DFT results

r²SCAN gives Ta substituting for Ir in IrN2 (space group P21/c) (1 in 12) (remark: doubtful) a substitutional energy of -2.14 eV.
r2SCAN+rVV10 predicts that Cd_V in tetragonal scheelite bismuth vanadate (space group I41/a) (site fraction 1/4) has a substitutional energy of 9.01 eV.
LDA predicts that P_C (next to 3 Hf and 3 Zr) in Zr3Hf2C2N3 (space group R3m) (site fraction 1/8) (remark: doubtful: it includes the strain energy of another functional's geometry) has a substitutional energy of 1.04 eV.
optB88-vdW predicts that W_Sc in scandium monosulfide (space group P63/mmc) (site fraction 1/18) (remark: doubtful: it includes the strain energy of another functional's geometry) has a substitutional energy of 4.25 eV.